Calculated properties

| Crystal | Symmetry | System | Functional | Remark | Result |
|---|---|---|---|---|---|
| NaAlSi | P4/nmm, tetragonal | +0.75% biaxial strain in the (001) plane | SCAN | - | N(E) within ~0.4 eV of EF 0.116 states/eV per atom |
| Cs4Cl3Br | Pmmm, orthorhombic | selenium substituting for bromine, 1-in-4 replacement | DFT-LDA | doubtful | maximum spin magnetic moment on a single atom 0.457 μB |